Simulation summary

- the reaction cyclo[C(CH2CH3)(O)CCCHCH]* + O* → cyclo[C(CH2CH3)(O)CCCCH]* + OH* on Ru(10-15): r2SCAN+rVV10//rev-vdW-DF2 (remark: not checked against measurements) Δ_rE for separately adsorbed species 0.42 eV